Calculated properties

Zn2Al2Se5 [P-3m1]; SevenNet-l3i5+D3(BJ) (machine-learned potential); formation energy -0.66 eV per atom
Ga2NSb [Cm, #8]; DFT-r2SCAN; density of states within about 0.2 eV of the Fermi level 0.177 states/eV per atom